crystal, space group, case, theory, remark, result, lab value
orthorhombic LiIn2AlCl6, Imm2, -, HSE06 hybrid DFT, -, calculated band gap 3.48 eV, -
rhombohedral Rb3Mo2Br9, R3m, -, r²SCAN+rVV10, -, mass density 4.37 g/cm³; cohesive energy per atom 3.31 eV per atom, -
ScIn4, Cmmm, -, r2SCAN meta-GGA, -, volume per atom 23.4 Å^3/atom, -
orthorhombic Cs2Ga2GeSb4, Ibam, -, r2SCAN meta-GGA, -, volume per atom 36.3 Å^3/atom, -
tetragonal NaNdVO4, P-42_1m, -, r²SCAN+U, -, mass density 5.36 g/cm³, -
tetragonal Ni2Be2Cd, I4/mmm, without spin polarization, r2SCAN meta-GGA, -, volume per atom 11.0 Å^3/atom, -
trigonal Na2C6O, P-3m1, -, r²SCAN+rVV10, the magnetic order is undecided, maximum on-site magnetic moment 0.09 μ_B; magnetisation μ_0M 0.01 T; Fermi-level spin polarization magnitude 84 %; energy gain of the FM state over the most stable alternative spin configuration 3.6 meV per magnetic atom, -
Mn2FeMoO6, P1, -, r²SCAN+U, -, mass density 5.29 g/cm³; E_hull (compound itself excluded from the hull) 87 meV/atom, -
K2As3, Fmmm, -, HSE06 hybrid DFT, -, calculated band gap 0.89 eV, -
Gd2Nb3N5, P63/mmc, -, r2SCAN meta-GGA, -, mass density 9.16 g/cm³; E_hull (compound itself excluded from the hull) 45 meV/atom; cohesive energy per atom 6.60 eV per atom; electronic density of states at the Fermi level N(E_F) 0.02 per eV per atom, -
cotunnite-type BaF2, -, -, DFT (PBE), -, mass density 5.22 g/cm³; cohesive energy per atom 5.25 eV per atom, "density 5.409 g/cm³ (orthorhombic); BaF2 (Fm-3m): cohesive energy 1533 kJ/mol (atomization energy of the solid, per formula unit)"
CrCO3, P21/m, -, r²SCAN+U, -, volume per atom 10.7 Å^3/atom, -
monoclinic CuWO3F2, Cc, -, r2SCAN meta-GGA, -, maximum altermagnetic splitting ΔE_max 0.16 eV; mean altermagnetic band splitting 0.022 eV; stabilization energy of the best altermagnetic state over the best non-altermagnetic state 0.1 meV per magnetic atom, -
rhombohedral LiVF3, R32, -, r²SCAN+rVV10, -, magnetic moment per atom 0.00 Bohr magnetons per atom, -
Fe3F10, P-1, -, DFT (PBE), -, mass density 3.13 g/cm³; E_hull (compound itself excluded from the hull) 9 meV/atom; cohesive energy per atom 4.11 eV per atom, -
Li2MnFeO4, I-4m2, -, r2SCAN meta-GGA, -, formation energy from the elements -2.05 eV per atom, -